{"formula": "amorphous InGaZnO4", "case": "Zn atom (bonded to 5 O; 2.78 Å from the defect) at an O vacancy (charge +2; the missing O was bonded to 1 In and 2 Ga; nearest metals Ga at 1.9 Å, Ga at 2.2 Å, In at 2.3 Å, Zn at 2.8 Å and Zn at 2.9 Å)", "xc": "HSE06 on r2SCAN geometries", "remark": "such values missed their lab check; a learned potential made the glass", "⁶⁷Zn quadrupole coupling C_Q (eQV_zz/h) [MHz]": -17.5}